Crystal; Symmetry; System; Theory; Remark; Result
RuNiCuAl3; P4mm; -; r²SCAN+rVV10; -; near-Fermi-level density of states (DOS, window half-width ≈ 0.2 eV) 0.368 states/eV per atom
CaOs2As2; I4/mmm; -; MS-B86bl; -; near-Fermi-level density of states (DOS, window half-width ≈ 0.2 eV) 0.319 states/eV per atom
NaO3; P21; +0.5% uniaxial strain along [001]; r²SCAN+rVV10; -; "near-Fermi-level density of states (DOS, window half-width ≈ 0.2 eV) 1.116 states/eV per atom; energy difference ΔE with respect to the unstrained lattice -0.020 meV per atom; uniaxial normal stress (compression negative) -0.021 GPa"
ZrRuIrSi2; I-4m2; -; HISS; -; near-Fermi-level density of states (DOS, window half-width ≈ 0.2 eV) 0.310 states/eV per atom
CaFeO2; P4/mmm; on the lattice of CaCuO2; r²SCAN+SOC; -; "near-Fermi-level density of states (DOS, window half-width ≈ 0.2 eV) 0.313 states/eV per atom; maximum local spin moment 3.281 μB; magnitude of the largest atomic orbital magnetic moment 0.022 μB"
B2 RhAl; Pm-3m; -; r²SCAN+rVV10; -; "near-Fermi-level density of states (DOS, window half-width ≈ 0.2 eV) 0.255 states/eV per atom; ⟨vF⟩ 5.929 10⁵ m/s"
ordered BaCdZn0.5Hg0.5Au2; C222; -; HISS; doubtful; near-Fermi-level density of states (DOS, window half-width ≈ 0.2 eV) 0.427 states/eV per atom
LaIrRh; Imma; -; OFR2; -; near-Fermi-level density of states (DOS, window half-width ≈ 0.2 eV) 0.546 states/eV per atom